[LAK] Os₃ScB₄ (#63), r2SCAN-relaxed structure, a < c < b: G/A (ballistic) across (001) = 0.318 ×10¹⁵ S/m², G/A (ballistic) across (100) = 0.288 ×10¹⁵ S/m², G/A (ballistic) across (010) = 0.0611 ×10¹⁵ S/m², G/A (ballistic) across (110) = 0.280 ×10¹⁵ S/m², G/A (ballistic) across (101) = 0.296 ×10¹⁵ S/m², G/A (ballistic) across (011) = 0.253 ×10¹⁵ S/m²
[HSE06] 4H-carborundum, Mn at the Si position, 4H polytype, charge -1, spin 2, on the quasi-cubic site of Si, about Cs symmetry, nucleus: Si with 4 C at 1.87 to 1.90 Å, 3.05 Å from the atom with the most spin (remark: the isotropic part lacks core polarization): isotropic HFCC of ²⁹Si = -5.85 MHz, anisotropic ²⁹Si hyperfine constant b (A∥ = a + 2b) = -0.79 MHz